Within r²SCAN+rVV10, a Cl atom (in CH3Cl3Ta; bonded to Ta; accepting an H bond from O; one of 3 alike) of the adsorbed product of the step O-TaCl4* + AlMe3 → O-TaMeCl3* + AlMe2Cl (earlier: TaCl5 binds at O-H and loses Cl as HCl) on (101) face of alpha-cristobalite SiO2 carrying 4.9 hydroxyls per square nanometre as single silanols (adsorbed at a surface density of 0.61 × 10¹⁴ per cm²) (remark: the product may have lower forms) is found to have a chlorine–tantalum bond length of 2.36 Å, a H···acceptor distance of the hydrogen bond accepted from O of 2.29 Å and a height h above the top non-H atom of the adsorbate-free slab of 1.2 Å.